Calculated properties

Formula; Symmetry; Theory; Remark; Electronic thermal conductivity at 300 K from the Wiedemann–Franz law (r2SCAN) [W/mK]; Ratio of bulk modulus to shear modulus; Speed of sound (longitudinal) [km/s]; Shear-wave speed c_s [km/s]; Average sound velocity [km/s]; θ_Debye [K]; Lower limit of lattice thermal conductivity [W/mK]
BaSrZnGa; R3m; r2SCAN+rVV10; metallic, and in good metals electrons carry most of the heat; 6.6; 1.75; 2.77; 1.58; 1.76; 158; 0.30